formula  space group  case  method  remark  E<sub>surf</sub> [J/m^2]
rhombohedral Al<sub>2</sub>CS(11-20) surface  R-3m  8.0 Å thick film  PBE  -  1.49
rhombohedral Pb<sub>2</sub>SSe(11-20) surface  R-3m  8.6 Å thick film  SevenNet-0 (machine-learned potential)  -  0.22
AlBN2  P3m1  (11-20) surface, 8.6 Å film  PBE  doubtful: it includes the strain energy of another functional's geometry  0.93
orthorhombic IrCuAl<sub>2</sub>(110) surface  Cmme  10.8 Å thick film  PBE  -  1.57